r²SCAN gives calcium dissolved at low concentration in α-niobium hemicarbide (space group Pnma) a Ca solution enthalpy of 3.01 eV, an E_sol(Ca) at the solubility limit of 3.01 eV and a relaxation volume of the Ca solute of 6.8 Å^3.

r²SCAN gives calcium dissolved at low concentration in Ta3AlC2 (space group P63/mmc) a Ca solution enthalpy of 1.49 eV, an E_sol(Ca) at the solubility limit of 2.19 eV and a relaxation volume of the Ca solute of 8.0 Å^3.

r²SCAN predicts that a dilute Ca solute in Ta5Mo4Fe (space group P4/mmm) has a Ca solution enthalpy of 3.12 eV, an E_sol(Ca) at the solubility limit of 3.12 eV and a relaxation volume of the Ca solute of 5.7 Å^3.

r²SCAN gives a dilute Ca solute in TiW3 (space group Fm-3m) a Ca solution enthalpy of 3.59 eV, an E_sol(Ca) at the solubility limit of 3.59 eV and a relaxation volume of the Ca solute of 7.8 Å^3.

r²SCAN predicts that calcium dissolved at low concentration in TaVB3 (space group Cmcm) has a Ca solution enthalpy of 0.72 eV, an E_sol(Ca) at the solubility limit of 1.31 eV and a relaxation volume of the Ca solute of 4.5 Å^3.

r²SCAN gives calcium dissolved at low concentration in Hf3ZrN (space group Cm) a Ca solution enthalpy of 1.64 eV, an E_sol(Ca) at the solubility limit of 1.64 eV and a relaxation volume of the Ca solute of 6.0 Å^3.

r²SCAN predicts that a dilute Ca solute in ScHf5N5 (space group C2/m) has a Ca solution enthalpy of 0.47 eV, an E_sol(Ca) at the solubility limit of 0.50 eV and a relaxation volume of the Ca solute of 4.6 Å^3.

r²SCAN gives calcium dissolved at low concentration in Hf3SiC (space group Cmcm) a Ca solution enthalpy of 1.82 eV, an E_sol(Ca) at the solubility limit of 1.97 eV and a relaxation volume of the Ca solute of 7.3 Å^3.